We ran rev-vdW-DF2 on AlBN₂ (#156) and found that its computed bandgap energy is 1.97 eV. We ran HSE06 hybrid DFT on ScYB₂S₆ (#148) and found that its computed bandgap energy is 2.79 eV. We ran PBE0@PBE on CSi₂N₄ (#11) and found that its computed bandgap energy is 4.35 eV. When PbInMg₁₀ (#189) is calculated with LAK, the computed bandgap energy is 0.00 eV. We ran HSE06 hybrid DFT on Si₃As₄ (#176) and found that its computed bandgap energy is 0.00 eV. We ran r2SCAN meta-GGA on CsCl-type ZrCu (-0.5% uniaxial strain along [110]) and found that its computed bandgap energy is 0.00 eV. We ran mBJ on TiHfSi₂O₈ (#119) and found that its computed bandgap energy is 3.50 eV. We ran HSE06@PBE on CdSn₃O₄ (#12) (+3.6% biaxial strain in the (001) plane) and found that its computed bandgap energy is 1.60 eV.